With GGA-PBEsol, we obtain for hexagonal MgZnSSe (P6_3mc, #186) (2 GPa) (remark: without LO-TO splitting) a highest optical phonon frequency at Γ of 368 cm^-1.

Calculations on Cd2ZnSe3 (P3m1) with GGA-PBEsol (remark: without LO-TO splitting) yield a highest optical phonon frequency at Γ of 218 cm^-1.

Calculations on CsSrAlI6 (P312) with r²SCAN (remark: without LO-TO splitting) yield a highest optical phonon frequency at Γ of 236 cm^-1.

With GGA-PBEsol, we obtain for rhombohedral RbScIn2I6 (R3, #146) (constrained to the RbYIn2I6 lattice) (remark: without LO-TO splitting) a highest optical phonon frequency at Γ of 190 cm^-1.

With PBEsol+U, we obtain for tetragonal Li3UO4 (I4/mmm, #139) (uniaxial [100] strain of +3%) (remark: doubtful; without LO-TO splitting) a highest optical phonon frequency at Γ of 607 cm^-1.

With r²SCAN, we obtain for HfO2 (P42/nmc) (at 5 GPa) (remark: without LO-TO splitting) a highest optical phonon frequency at Γ of 702 cm^-1. Experimentally, HfO2 (monoclinic, P21/c) at ambient pressure has a highest zone-centre phonon of 774 cm⁻¹ (highest Raman-active mode, Raman spectroscopy).

With GGA-PBEsol, we obtain for tetragonal BaPt2Li4 (I4/mmm, #139) (remark: without LO-TO splitting) a highest optical phonon frequency at Γ of 425 cm^-1.

With GGA-PBEsol, we obtain for tetragonal Fr2AuScBr2Cl4 (I4/mmm, #139) (remark: without LO-TO splitting) a highest optical phonon frequency at Γ of 310 cm^-1.

With r²SCAN, we obtain for monoclinic Y6N3S2O (C2/m, #12) (constrained to the Sc6N3S2O lattice) (remark: without LO-TO splitting) a highest optical phonon frequency at Γ of 600 cm^-1.

Calculations on rhombohedral KSmSe2 (R-3m, #166) with CHGNet 0.3.0 (machine-learned potential) (remark: without LO-TO splitting) yield a highest optical phonon frequency at Γ of 122 cm^-1.

Calculations on hexagonal Ti6AgTe2 (P-62m, #189) with PET-OMAD-S (machine-learned potential) (remark: without LO-TO splitting) yield a highest optical phonon frequency at Γ of 281 cm^-1.

With r²SCAN, we obtain for hexagonal ZrAgIn (P6_3/mmc, #194) (remark: without LO-TO splitting) a highest optical phonon frequency at Γ of 201 cm^-1.